breaking of the Sn-O bond in a cluster model of SnO2, Sn(OH)3-OSn(OH)3, on reaction with H3PO4 in the aqueous phase, microsolvated with 1 extra explicit H₂O, c(etchant) = 1 mol L⁻¹, new group adds to the metal first / B3LYP-D4/C-PCM (remark: this method missed its lab check; rough, as its top isn't a saddle; the metal has fewer neighbors than in many solids, so may react far more easily than its film; the metal may hold too few waters; ωB97M-V's barriers on metals are below measured ones; forms with a further bridge, which can be much lower, were left out) / Gibbs energy rise at 25 °C (between the two points that set ωB97M-V's barrier) 26.1 kJ/mol
aqueous etch step in which acetic acid breaks the Mo-O bond of the MoO3 model cluster MoO2(OH)-OMoO2OH, extra explicit waters: 3, etchant: 1 M, path: new group binds to the metal first / B3LYP-D4/C-PCM (remark: this method missed its lab check; the metal has fewer neighbors than in many solids, so may react far more easily than its film; the metal may hold too few waters; ωB97M-V's barriers on metals are below measured ones; forms with a further bridge, which can be much lower, were left out) / Gibbs energy rise at 25 °C (between the two points that set ωB97M-V's barrier) 40.5 kJ/mol